Calculated properties

At the MACE-MPA-0 (machine-learned potential) level, zinc-blende PbSe (remark: doubtful: the cell is unstable against strain in DFT) shows an elastic stiffness constant C11 of 43.09 GPa, an elastic stiffness constant C12 of 35.31 GPa and an elastic stiffness constant C44 of 0.28 GPa. According to r2SCAN meta-GGA, SnWO5 [I4mm] has a ρ of 4.871 g/cm^3, an average nearest-neighbor distance of 1.860 Å, an a-axis length of 5.297 Å, a lattice constant c of 9.294 Å and a Sn-site bond length averaged over the 5 nearest neighbours of 1.985 Å.